{"formula": "AlGaSb2", "sg": "P-4m2", "case": "iodine atom occupying an antimony lattice site, atomically ordered alloy", "xc": "r²SCAN+rVV10", "distance from the I atom to its nearest neighbour, Al (charge 0) [Å]": 2.78, "displacement of the I atom from the lattice site (charge 0) [Å]": 0.08}
{"formula": "Al2SbAs", "sg": "P-4m2", "case": "iodine atom occupying an antimony lattice site, atomically ordered alloy", "xc": "r²SCAN+rVV10", "distance from the I atom to its nearest neighbour, Al (charge +1) [Å]": 2.80, "displacement of the I atom from the lattice site (charge +1) [Å]": 0.05, "distance from the I atom to its nearest neighbour, Al (charge 0) [Å]": 2.63, "displacement of the I atom from the lattice site (charge 0) [Å]": 0.84}